Calculated properties

Crystal; Space group; Case; Method; Remark; Result; measured
Ca2Pd2Ge; Fdd2; +1% biaxial strain in the (100) plane; TPSS; -; DOS within ~0.2 eV of E_F 0.336 states/eV per atom; -
γ-silver monoiodide; -; -; DFT-PBE; -; computed band gap E_g 1.3 eV; band gap = 2.8 eV (zincblende)
BaSb2 (barium antimonide); No. 205; -; PET-OMat-S (machine-learned potential); -; energy relative to the P21/m phase 471.6 meV atom⁻¹; -
copper(I) chromite; No. 12; -; DFT-PBE; doubtful; reciprocal of the direction-averaged inverse hole effective mass 1.873 m_e; -